{"formula": "crystalline CdBr2", "case": "layered, space group P63mc, Z = 2 per primitive cell", "xc": "r2SCAN-D4//rev-vdW-DF2", "remark": "the same calculation in rev-vdW-DF2 missed its lab check on differences between like compounds; melting and decomposition are ignored", "log10 vapour pressure (Pa) at 25 °C": -15.1, "log10 vapour pressure (Pa) at 350 °C": -0.2, "log10 vapour pressure (Pa) at 400 °C": 0.8, "log10 vapour pressure (Pa) at 450 °C": 1.7, "temperature at which the vapour pressure of the solid reaches 1 Torr [K]": 751}
{"formula": "solid Ni(C8H16N3S2)2 (C8H16N3S2 has SMILES CCN(CC)C([S-])=NC(=S)N(C)C)", "case": "2 formula units per primitive cell of the P21/c molecular crystal", "xc": "PBE0-D4//rev-vdW-DF2", "remark": "the same calculation in rev-vdW-DF2 missed its lab check on differences between like compounds; melting and decomposition are ignored; this method overstates metal-organics' vapor pressures, on average over tenfold; a very soft mode may overstate the entropy and pressure", "log10 vapour pressure (Pa) at 25 °C": -12.6, "log10 vapour pressure (Pa) at 275 °C": 2.9, "log10 vapour pressure (Pa) at 325 °C": 4.5, "log10 vapour pressure (Pa) at 375 °C": 5.7, "temperature at which the vapour pressure of the solid reaches 1 Torr [K]": 525}